First-principles data

Formula & Symmetry & System & Theory & Result \\
\hline
Se1 Si1 & Pmna, orthorhombic & - & hybrid DFT (HSE06) & least vertical distance from the electrons' band to the next, near its edge, in HSE06, up to 5 eV 0.75 eV \\
F3 In2 & C2/m, monoclinic & - & hybrid DFT (HSE06) & least vertical distance from the electrons' band to the next, near its edge, in HSE06, up to 5 eV 2.23 eV \\
Cu2 Ge1 S2 Te2 Zn1 & C2, monoclinic & - & hybrid DFT (HSE06) & least vertical distance from the electrons' band to the next, near its edge, in HSE06, up to 5 eV 1.21 eV \\
Ag2 Ge1 S4 Zn1 & Pc, monoclinic & carriers: electrons & hybrid DFT (HSE06) & least vertical distance from the electrons' band to the next, near its edge, in HSE06, up to 5 eV 0.89 eV \\
Ba1 O7 Te3 & P2$_{1}$/c, monoclinic & - & hybrid DFT (HSE06) & least vertical distance from the electrons' band to the next, near its edge, in HSE06, up to 5 eV 0.00 eV; mean mass of the heavier carrier in HSE06 14.59 mₑ; ratio of the heavier carrier's mean mass to the lighter one's in HSE06 5.41 \\
As4 Cd2 Si1 Sn1 & I$\bar{4}$, tetragonal & - & hybrid DFT (HSE06) & least vertical distance from the electrons' band to the next, near its edge, in HSE06, up to 5 eV 0.97 eV \\
Se1 Si2 & Cmcm, orthorhombic & - & hybrid DFT (HSE06) & least vertical distance from the electrons' band to the next, near its edge, in HSE06, up to 5 eV 0.67 eV \\
orthorhombic ZnSiN$_{2}$ & Pna2$_{1}$, orthorhombic & carriers: electrons & hybrid DFT (HSE06) & least vertical distance from the electrons' band to the next, near its edge, in HSE06, up to 5 eV 1.92 eV \\
chalcopyrite MgSnAs$_{2}$ & - & carriers: electrons & hybrid DFT (HSE06) & least vertical distance from the electrons' band to the next, near its edge, in HSE06, up to 5 eV 0.76 eV \\
chalcopyrite AgAlTe$_{2}$ & - & - & hybrid DFT (HSE06) & least vertical distance from the electrons' band to the next, near its edge, in HSE06, up to 5 eV 0.46 eV \\
Ge2 Sr1 & Pnma, orthorhombic & - & hybrid DFT (HSE06) & least vertical distance from the electrons' band to the next, near its edge, in HSE06, up to 5 eV 0.00 eV \\
Cu1 Ga1 Ge1 S4 & I$\bar{4}$, tetragonal & - & hybrid DFT (HSE06) & least vertical distance from the electrons' band to the next, near its edge, in HSE06, up to 5 eV 0.70 eV \\
Ag2 Ge1 In2 S6 & Cc, monoclinic & - & hybrid DFT (HSE06) & least vertical distance from the electrons' band to the next, near its edge, in HSE06, up to 5 eV 0.83 eV \\
AgZnInTe3 & Cm & - & hybrid DFT (HSE06) & least vertical distance from the electrons' band to the next, near its edge, in HSE06, up to 5 eV 1.54 eV \\
Au1 In1 S2 & I$\bar{4}$2d, tetragonal & - & hybrid DFT (HSE06) & least vertical distance from the electrons' band to the next, near its edge, in HSE06, up to 5 eV 2.90 eV \\
Br3 In1 Sn1 & R3c, rhombohedral & - & hybrid DFT (HSE06) & least vertical distance from the electrons' band to the next, near its edge, in HSE06, up to 5 eV 0.10 eV \\